First-principles data

We ran r²SCAN+rVV10//rev-vdW-DF2 on the reaction Ru(chd)(CO)3* → Ru(chd)(CO)2* + CO* on Ru/Si-terminated CsCl-type RuSi(110) (chd: 1,3-cyclohexadiene) (remark: this method puts whole depositions too far uphill) and found that its reaction energy with each species adsorbed separately is -2.53 eV.